Crystal, Symmetry, Case, Functional, Remark, Result
Al2BaGe2, I4/mmm, -, PBEsol, -, "mean density of states in a window of roughly ±0.2 eV centred on EF 0.226 states/eV per atom; free-carrier plasma energy averaged over all directions 3.855 eV; bare in-plane plasma frequency ωp,ab 3.830 eV; Drude plasma frequency for light polarized along c 3.905 eV; directionally averaged resistivity–mean free path product 27.92 10⁻¹⁶ Ω m²; ρλ figure of merit for basal-plane transport 28.52 10⁻¹⁶ Ω m²"
AuSb, P63/mmc, -, OFR2, -, E_form -0.01 eV/atom
MoKCs2Br3F3, Fmm2, -, r²SCAN+D3(BJ)-ATM, doubtful, conduction-band effective mass 1.17 m_e
delafossite CuScO2, R-3m, -, optB88-vdW, -, softest optical mode frequency at q = 0 (negative if unstable) 122.8 cm^-1
ordered Cs0.5Na0.5MgAs0.75P0.25, I4mm, under 2 GPa, HSE06, -, calculated bandgap 1.60 eV
VGaF6, R-3, "+2.25% biaxial strain in the (0001) plane, other dimensions held", SevenNet-l3i5 (machine-learned potential), without LO-TO splitting, highest-frequency Γ mode without LO–TO splitting 645 cm^-1
BaSr2InO, P4/mmm, -, HSE06, -, softest optical mode frequency at q = 0 (negative if unstable) 68.56 cm^-1
ordered Mg0.25Cd0.5Zn0.25Te, R3m, -, GAM, -, E_form -0.38 eV/atom
Pd2SrRaO6, P3m1, -, MS1, -, average volume per atom 15.3 Å^3/atom
SrBaGe, F-43m, in the BaSrSi lattice, HSE06, -, calculated bandgap 0.56 eV
CdSnGe2O6, R3, -, r²SCAN+rVV10, without LO-TO splitting, highest-frequency Γ mode without LO–TO splitting 724 cm^-1
CoRuHfP2, I-4m2, -, PBEsol, -, E_form -0.87 eV/atom
TaMo5, P2/m, +1% uniaxial strain along [100], r2SCAN, without LO-TO splitting, highest-frequency Γ mode without LO–TO splitting 275 cm^-1
ordered Ta0.2Nb0.8N, P-6m2, -, PBEsol, -, C33 816.7 GPa; C44 238.1 GPa; Poisson's ratio νH in the Hill approximation 0.223; longitudinal sound velocity vl (polycrystalline) 8.201 km/s; polycrystalline shear wave velocity 4.895 km/s; elastic Debye temperature θD 733.1 K
B6Si, R-3m, -, PBEsol, -, mean density of states in a window of roughly ±0.4 eV centred on EF 0.145 states/eV per atom
GaFe, Pm-3m, in the FeAl lattice, PBEsol, -, calculated bandgap 0.00 eV